Computed values

PET-MAD-S 1.6 (machine-learned potential) gives tetragonal TiZn (P4/mmm) an average volume per atom of 15.2 Å^3/atom.
PBEsol0 gives a neutral zinc interstitial in trigonal Cd3Zn5S4Se4 (P3m1) (calculated in a cell of 48 atoms) a theoretical gap between the highest occupied and lowest unoccupied levels of 1.422 eV.
HSE06+D3 predicts that YInSeS2 (Cm) has an average volume per atom of 26.5 Å^3/atom.
HSE06 gives neutral antisite tin on the germanium sublattice (site 6 of 7) in orthorhombic SnGe13 (Imm2) (Ge-rich environment, 28 atoms per supercell) (remark: doubtful: it includes the strain energy of another functional's geometry) an E_form of -0.01 eV.